Computed values

According to PET-OMat-S (machine-learned potential), TiCl2 [Fm-3m] (remark: without LO-TO splitting) has a maximum zone-center phonon frequency (no LO-TO splitting) of 248 1/cm.